polar orthorhombic (Pca21) Hf0.5Zr0.5O2 with Y on 6.25% of the cation sites and Ta on 6.25% of the cation sites, (001) film at +2% biaxial strain, one quasi-random Hf14Zr14Y2Ta2O64 cell
functional: r2SCAN+rVV10
Bader charge of Y (average): 2.26 e
Bader charge of Hf (average): 2.73 e
Bader charge of Zr (average): 2.69 e
Bader charge of Ta (average): 3.03 e
Bader charge of O (average): -1.35 e

monoclinic (P21/c) ZrO2 with Y on 6.25% of the cation sites and Nb on 6.25% of the cation sites, clamped to the polar phase's (001) plane at 0% biaxial strain, in its own lowest orientation, one quasi-random Zr28Y2Nb2O64 cell
functional: r2SCAN+rVV10
Bader charge of Y (average): 2.24 e
Bader charge of Zr (average): 2.68 e
Bader charge of Nb (average): 2.88 e
Bader charge of O (average): -1.33 e